Task: estimate the ωB97M-V//ωB97X-D3(BJ) result for gaseous IrBr2⁻ (triplet, anion of: iridium dibromide) (remark: the singlet is spin-contaminated, so the true gap is probably about twice this).
Answer: singlet–triplet electronic energy gap (ES − ET) 0.40 eV

Q: What does r2SCAN+rVV10//rev-vdW-DF2 give for the reaction Ru(acac)2(CO)2(g) + SiH3CH3(g) → RuSi(s) + 7/5 CH2CCCCH2(g) + 6 CO(g) + 36/5 H2(g) (acac: acetylacetonate) (remark: this method missed its lab check, putting depositions too far uphill)?
A: The reaction energy from total electronic energies is 14.65 eV, the ΔG at 200 °C with each gas at 1 bar is 4.34 eV, the ΔG at 300 °C with each gas at 1 bar is 2.56 eV and the ΔG at 400 °C with each gas at 1 bar is 0.78 eV.

Task: estimate the ωB97X-D3(BJ) result for gaseous MoCl(CO)4 (name: tetracarbonylchloromolybdenum).
Answer: distance between the molybdenum and chlorine atoms 2.339 Å, min. Mo-C distance (centre to ligand) 1.988 Å, longest center-to-ligand Mo–C distance 2.110 Å, C-Mo-C bond angle (min.) 84 deg, largest carbon–molybdenum–carbon bond angle 179 deg and smallest angle between Mo–C and Mo–Cl bonds at the same Mo atom 89 deg

Task: estimate the r²SCAN result for a freestanding [111]-oriented nanowire, 0.94 nm in diameter, of Mo (#229) (12 atoms per unit cell, T = 300 K, transport along the wire axis) (remark: not checked against measurements; magnetic here, unlike the bulk, perhaps spuriously; functionals differ widely on its moments; another spin state competes; the k-mesh may miscount a channel).
Answer: ballistic conductance at E − EF = -0.2 eV 10.8 G₀, ballistic conductance at E − EF = -0.1 eV 11.1 G₀, ballistic conductance at E − EF = +0.1 eV 10.8 G₀ and ballistic conductance at E − EF = +0.2 eV 13.8 G₀

Task: estimate the rev-vdW-DF2 result for cyclo[CCCH2CH2CCHCH2CH] adsorbed on Ru(0001).
Answer: nearest-neighbour C_ads–Ru_surf distance 2.05 Å and largest C-C bond length inside the adsorbate 1.55 Å

Task: estimate the LDA on PBEsol geometries result for randomly distributed N interstitials in Co (#194) (3.1 for every 100 sites of the host lattice, starting from ferromagnetic order).
Answer: average magnitude of the atomic magnetic moments 1.40 Bohr magnetons and max. abs. site magnetic moment 1.63 Bohr magnetons

Task: estimate the r2SCAN ΔSCF on r2SCAN+rVV10 geometries result for a C atom (in C5H9O2; bonded to 3 H and C; one of 2 alike) of reacted acetylacetone (enol) (turned into C5H9O2 (with H from the slab, on Si)) on Si(111), with one H on each top Si atom (coverage 0.87 per nm²) (remark: other products may be lower).
Answer: C 1s BE (vs. E_vac of the adsorbate-free surface, one-point calibration to experiment) 289.37 eV

Task: estimate the r2SCAN with spin–orbit coupling + Boltzmann transport with a constant mean free path result for CrB-type ZrSi (DFT-r2SCAN optimised structure, c0 < a0 < b0) (remark: not checked against measurements).
Answer: transverse orbital magnetoresistance Δρ/ρ at Bλ = 100 T nm (averaged over three axes) 2.0 %, transverse orbital magnetoresistance Δρ/ρ at Bλ = 1000 T nm (averaged over three axes) 59 %, ordinary (orbital) longitudinal magnetoresistance averaged over three axes at a field–mean-free-path product of 100 T nm 1.2 % and ordinary (orbital) longitudinal magnetoresistance averaged over three axes at a field–mean-free-path product of 1000 T nm 23 %

Task: estimate the rev-vdW-DF2 result for Cl2 adsorbate on the clean (111) surface of aluminum (coverage 0.91 per nm², reacted: split into 2 × Cl (on Al), 1 Cl-Cl bond opened).
Answer: shortest interfacial Cl-Al bond, adsorbate Cl to substrate Al 2.19 Å

Q: What does CCSD(T)//PBE0-D3(BJ) give for the gas-phase reaction Al(iPr-amd)(CH3)2 → Al(CH3CH(CH2)NC(CH3)NCH(CH3)CH3)(CH3) + CH4 (iPr-amd: N,N'-diisopropylacetamidinate) (remark: not checked against measurements)?
A: The reaction enthalpy at 298 K is 133.0 kJ mol⁻¹.

Task: estimate the r2SCAN+rVV10 result for the reaction [C2H5S]* + HfCp(NMe2)3 → NMe2* + [C2H5S]Hf(C5H5)(NMe2)2 (HfCp(NMe2)3 = (cyclopentadienyl)tris(dimethylamido)hafnium) at a full inhibitor layer of ethanethiol (bound by EtSH + OH* → C2H5S* + H2O; 3.3 per nm²) on a-HfO2 with a surface OH coverage of 6.7 per nm² (supercell area of 1.19 nm²) (remark: not checked against measurements; one patch of a glass that a learned potential made; the separated products may be too high).
Answer: net reaction energy with reactants and products at infinite separation 0.00 eV

Task: estimate the r2SCAN-D4//ωB97X-D3(BJ) result for the gas-phase dissociative ionization e⁻ + Cu(acac)(PH3) → Cu(PH3)⁺ + acac + 2 e⁻ (acac: acetylacetonato) (remark: not checked against measurements).
Answer: minimum energy thermochemically required for the reaction at 0 K 10.49 eV

Q: What does HSE06 ΔSCF on r2SCAN geometries give for N on C's site next to P on Si's site in 4H-SiC (P63mc) (4H polytype, charge 0, on the C site with 4 Si at 1.88 to 1.90 Å and the Si site with 4 C at 1.88 to 1.89 Å, atom: N with 3 Si at 1.78 Å, part of the defect) (remark: such values missed their lab check)?
A: The N 1s core-level binding energy shift relative to substitutional N on the C site in charge state +1 is -1.92 eV.

Q: What does CCSD(T)//ωB97X-D3(BJ) give for dissociative ionization of gas-phase BH3(OH2) by electron impact to give BH2(OH2)⁺ + H + 2e⁻ (remark: not checked against measurements)?
A: The minimum energy thermochemically required for the reaction at 0 K is 9.97 eV.

Q: What does a collision-limit estimate on ωB97M(2)//PBE0-D3(BJ) with Lindemann falloff give for the gas-phase reaction CH2CHCHCCH2 → CH2CHCHCCH + H (remark: not checked against measurements)?
A: The decadic logarithm of the maximum rate coefficient in s⁻¹ at 300 °C in 100 Pa of N2 is -14.9.

Q: What does r²SCAN give for oxygen-deficient antipolar Pbca ZrO2 with cation fractions of 6.25% Al and 6.25% Y compensated by vacancies at 3.12% of the oxygen positions (zero pressure, one Zr28Al2Y2O62 SQS) (remark: not checked against measurements)?
A: The calculated VBM–CBM gap (counting any defect levels) is 4.21 eV.

Task: estimate the HSE06//r2SCAN+rVV10 result for the reaction O(surface) + Br2(g) → 2 Br(surface) + 1/2 O2(g) on initially bare monoclinic ZrO2 (-111) surface after exchanging 0.8 O nm⁻² for 2 Br apiece (cell area 1.33 nm²) (remark: not checked against measurements).
Answer: mean differential reaction energy over the range from zero to this coverage -0.59 eV

Task: estimate the LAK result for Zr5RuSb3 (#193) (r2SCAN lattice parameters and atomic positions).
Answer: average Fermi velocity 2.57 ×10⁵ m/s

Task: estimate the r2SCAN + one-dimensional multiphonon theory with HSE06 coupling result for O-site C (CO) in α-quartz SiO2 (#154) (total magnetic moment 1 μB for q = +1 and 2 μB for q = 0, metastable configuration at q = 0) (remark: one charge is never the lowest (negative U); one vibration describes it poorly; other routes probably dominate; such values missed their lab check badly, and real capture can be far faster).
Answer: direct multiphonon hole capture cross-section at 300 K, charge state 0 6.7e-23 cm²

Q: What does HSE06 on r2SCAN geometries give for an In atom (neighbours O at 2.07, 2.09, 2.10, 2.17 and 2.38 Å; nearest metal Ga at 3.17 Å; 2.52 Å from the defect) at an O vacancy (charge +1; the missing O was bonded to 2 In and 2 Zn; nearest metals Zn at 1.9 Å, Zn at 2.0 Å, In at 2.4 Å, In at 2.5 Å and Ga at 3.3 Å) in amorphous In-Ga-Zn oxide (In:Ga:Zn = 2:1:1) (remark: a learned potential made the glass; it may ionize in a larger cell; this form is never the stable one in HSE06)?
A: The atomic s spin population ρs in the PAW sphere is 0.008 electrons, the atomic p spin population (PAW sphere) is 0.000 electrons and the nd↑ − nd↓ in the atom's PAW sphere is 0.000 electrons.

Task: estimate the LAK + a Boltzmann-Landauer line model result for a polycrystalline fcc Ag interconnect line with no liner (trench twice as deep as wide, 295 K, diffuse walls, grains as long as the conductor is wide) (remark: not checked against measurements; some of the line model's inputs missed their lab checks; the grain boundaries' resistance may not be converged; the grain boundaries' resistance may depend on the cell).
Answer: line resistance per unit length at 8 nm trench width 961 Ω/μm, line resistance per unit length at 10 nm trench width 514 Ω/μm, line resistance per unit length at 15 nm trench width 168 Ω/μm, line resistance per unit length at 20 nm trench width 77.0 Ω/μm and line resistance per unit length at 50 nm trench width 7.29 Ω/μm

Task: estimate the HSE06 result for oxygen vacancy in amorphous In–Ga–Zn–O (In:Ga:Zn = 5:1:6) (N = 162 atoms, sample 6, EF − E_CBM = 0, with respect to ½O2) (remark: a learned potential made the glass; not checked against measurements).
Answer: defect formation energy at the lowest-energy site, q = +2 2.14 eV and defect formation energy at the lowest-energy site, q = 0 2.45 eV

Q: What does HISS give for V_O with NH added, near the amorphous HfO2/amorphous InGa3Zn2O8 interface (0.2 Å from interface 1 on the amorphous HfO2 side) (remark: one site in one model; a metastable level in HSE06; the same calculation in HSE06 missed its lab check)?
A: The Fermi level above the amorphous InGa3Zn2O8 VBM at which charge states +1 and 0 have equal formation energy is 2.36 eV.

Task: estimate the r2SCAN+rVV10 result for the reaction Si-CH3 + HCl → Si-Cl + CH4 of one molecule with one Si-CH3 bond in porous organosilicate glass (SiCOH) with a CH3:Si ratio of 2:3 (Si27C18O45H54 model) (at one 1.84 Å bond picked for a low transition state, with the attacked Si bonded to O at 1.62, O at 1.62, O at 1.63 and C at 1.84 Å, and the leaving C to 3 H and 1 Si at angles of 111°, 111° and 112° to the bond, at the transition state) (remark: the glass is a bond-switching model).
Answer: q_Bader(attacked Si) 3.17 e, Bader charge on the leaving C atom -0.48 e, Bader effective charge of the Cl atom originating from the molecule -0.70 e and Bader charge of the transferred hydrogen 0.12 e

Task: estimate the r²SCAN result for N on S's site next to interstitial H in 2H-MoS2 (P63/mmc) (2H polytype, at the measured lattice, charge 0, C3v symmetry, local vibrational mode: the 2nd highest of 5, a bend or wag of H across its bond to N, 2-fold degenerate).
Answer: fractional contribution of the defect's hydrogen atom to the kinetic energy of the mode 0.88 and fractional contribution of the defect's nitrogen atom to the kinetic energy of the mode 0.12

Task: estimate the HSE06 on r2SCAN geometries result for an In atom (bonded to 5 O at 2.09 to 2.39 Å) in amorphous In-Ga-Zn oxide (In:Ga:Zn = 1:2:1) (defect-free, quenched sample 2) (remark: such values missed their lab check, which had only other elements; a learned potential made the glass).
Answer: QCC C_Q for In-115 -224 MHz

Task: estimate the harmonic transition-state theory on RPBE//rev-vdW-DF2 result for the reaction SiIN(CH3)2* → SiN(CH3)2* + I* on Si-terminated ZrSi2(021) (axes c < a < b).
Answer: log10 of the forward rate coefficient in s⁻¹ at 200 °C 10.6, log10 of the forward rate coefficient in s⁻¹ at 300 °C 11.0, log10 of the forward rate coefficient in s⁻¹ at 400 °C 11.2 and log10 of the reverse rate constant in s⁻¹ at 300 °C, per site at unit coverages 2.3

Task: estimate the ωB97X-D3(BJ) result for the insertion reaction SiCl(CH3)3 + SiCl2 → CH3Si(CH3)2SiCl3 in the gas phase.
Answer: Hirshfeld charge on the less positive Si at the reaction site in the product 0.25 e and Hirshfeld charge on the more positive Si at the reaction site in the product 0.29 e

Task: estimate the PBEsol result for TiO2 in the rutile structure with Si occupying 1 of the Ti sites in 8 formula units (coherent (110) epilayer on RuO2, space group P1, axes referred to the ideal rutile cell, a ≤ b) (remark: not checked against measurements; for one orientation of the dopants; undoped rutile TiO2 comes out much too soft; includes local shifts around the defects).
Answer: mean Ti polar displacement ⟨ua⟩ 0.015 Å, mean polar off-centring of titanium along the b axis 0.010 Å and average c-axis polar displacement of titanium atoms 0.073 Å

Q: What does DD-RSH-CAM give for interstitial W in monoclinic As2Se3 (P21/c)?
A: The nearest-neighbour W–Se distance, charge state +3 is 2.58 Å, the nearest-neighbour W–Se distance, charge state +2 is 2.55 Å, the nearest-neighbour W–Se distance, charge state +1 is 2.33 Å, the nearest-neighbour W–Se distance, charge state 0 is 2.32 Å and the nearest-neighbour W–Se distance, charge state -2 is 2.25 Å.

Q: What does LDA + Kubo-Greenwood on PBEsol geometries give for randomly distributed C interstitials in NiSi (#62) (6.2 for every 100 sites of the host lattice, starting from the site picked by a DFT search, stationary atoms, mean over transport directions) (remark: not checked against measurements; the interstitials may not be on their most stable site; another site could change it twofold or more; a cell changed shape, which a film might not allow; not fully relaxed)?
A: The ρ_res is 140 micro-ohm cm and the ratio of residual resistivity ρ0 to defect content is 22 μΩ cm per % of sites.

Task: estimate the r2SCAN-D4//ωB97X-D3(BJ) result for dissociative electron attachment to gas-phase PH2Br yielding Br⁻ and PH2 (remark: not checked against measurements).
Answer: minimum energy thermochemically required for the reaction at 0 K -0.63 eV